## zinc-blende ZnTe, vacant Zn site neighboring H in an interstitial position
r2SCAN results
remark: v_Zn–H_i(-3) is lower with its parts further apart
transition level above valence band (-1/-3): 1.83 eV